With DFT (LDA), we obtain for a parallel bilayer of WSi2N4 midway between AbBcBbA BcCaCcB and AbBcBbA CaAbAaC stacking (anions in capital letters, lowest plane first, gate-doped equally from both sides, carrier distribution at 300 K, atoms not allowed to move) (remark: not checked against measurements) an electronic free energy relative to AbBcBbA BcCaCcB stacking with 3×10¹³ electrons per cm² of 9.84 meV per unit cell.